Simulation summary

| Formula | Symmetry | Case | Method | Result |
|---|---|---|---|---|
| NiAsO3 | P1 | - | r²SCAN+DMFT at 600 K with no U on the anions, paramagnetic, at long wavelengths | n(ω→0) from DMFT 1.973 |
| Li2CaSiO4 | I-42m | - | r2SCAN meta-GGA | lattice thermal conductivity along the a axis at 300 K from the Boltzmann transport equation with r2SCAN 8.98 W/(m K); b-axis lattice thermal conductivity at 300 K from the Boltzmann transport equation with r2SCAN 8.98 W/(m K); c-axis lattice thermal conductivity at 300 K from the Boltzmann transport equation with r2SCAN 5.83 W/(m K); phonon MFP at 50% of cumulative κ_L at 300 K from the Boltzmann transport equation with r2SCAN 20.1 nm; average LTC at 300 K excluding isotope scattering, from r2SCAN Boltzmann transport calculations 8.08 W/(m K); four-phonon scattering rate of heat-carrying phonons normalized to their total rate at 300 K (Boltzmann equation, r2SCAN functional) 12.0 % |
| La2IrCu(100) | P21/m | - | r2SCAN meta-GGA | work function φ 2.34 eV |
| CdGeO3 ilmenite | R-3 | (10-11) surface | r2SCAN meta-GGA | surface energy σ 0.97 J/m^2 |
| Nb2Sn | I4/mmm | - | r2SCAN meta-GGA | bulk modulus K 162 GPa |
| HgGa4As4Se | R3m | - | HSE06 hybrid DFT | calculated E_g^dir 0.87 eV; calculated band-gap energy (incl. SOC) 0.74 eV; ρ 5.93 g cm⁻³; energy relative to competing phases 7 meV/atom |
| Pr2Ga2Ge | Cmcm | - | r²SCAN, with independent particles | imaginary refractive index k of the film at 365 nm 2.57; Re(ñ) of the film at 365 nm 2.83 |
| ordered AlSb0.5P0.5 | I-42d | - | HSE06 hybrid DFT | calculated band gap 1.81 eV |